Calculated properties

At the GGA-PBE level, trigonal Al4 Li5(11-20) [P-3m1] (6.7 Å thick) shows a nearest-neighbor distance averaged over all atoms of 2.706 Å, a geometric slab thickness excluding atomic radii of 4.896 Å and a minimum distance between any two atoms of 2.663 Å.
According to GGA-PBEsol, orthorhombic Hf1 Mo1 O5(100) [Pmn2₁] (3.8 Å thick) has a nearest-neighbor distance averaged over all atoms of 1.853 Å, a geometric slab thickness excluding atomic radii of 3.338 Å and a minimum distance between any two atoms of 1.736 Å.
At the rev-vdW-DF2 level, a sheet of Sn3PtSe8 [C2/m] (1 layer) shows a nearest-neighbor distance averaged over all atoms of 2.618 Å, a z_max − z_min of the atomic positions of 3.247 Å and an a-axis length of 7.628 Å.
At the GGA-PBEsol level, orthorhombic Cs4 F1 P1(100) [Pmn2₁] (5.7 Å thick) shows a nearest-neighbor distance averaged over all atoms of 2.856 Å, a geometric slab thickness excluding atomic radii of 4.128 Å and a minimum distance between any two atoms of 2.672 Å.
According to PBE+D3(BJ), a two-dimensional crystal of monoclinic As1 Cl2 P1 Ti2 [Pm] (1L) has a nearest-neighbor distance averaged over all atoms of 2.454 Å, a z_max − z_min of the atomic positions of 3.100 Å, an a-axis length of 3.440 Å and a unit cell dimension b of 5.957 Å.
According to GGA-PBEsol, the (10-10) surface of Ga3PAs2 [P63mc] (3.4 Å film) has a nearest-neighbor distance averaged over all atoms of 2.352 Å, a geometric slab thickness excluding atomic radii of 2.102 Å and a minimum distance between any two atoms of 2.292 Å.
According to DFT-LDA, the (110) surface of NiO [Fm-3m] (4.3 Å film) (remark: doubtful) has a nearest-neighbor distance averaged over all atoms of 1.933 Å, a geometric slab thickness excluding atomic radii of 2.719 Å and a minimum distance between any two atoms of 1.891 Å.
At the GGA-PBE level, CuPt-ordered InGaSb₂(11-20) [R3m] (4.5 Å thick) shows a nearest-neighbor distance averaged over all atoms of 2.695 Å, a geometric slab thickness excluding atomic radii of 3.065 Å and a minimum distance between any two atoms of 2.644 Å.